Computed values

r2SCAN+rVV10 predicts that C13H15CdI2N5 (P-1) has a cell volume per atom of 11.8 Å³/atom.
r2SCAN+U gives V2CoMg2O8 (Cmce) a cell volume per atom of 11.0 Å³/atom.
r2SCAN predicts that CuBa2Si3 (Fddd) has a cell volume per atom of 25.2 Å³/atom.
r2SCAN gives Y2Pt2Al3 (C2/m) a cell volume per atom of 19.5 Å³/atom.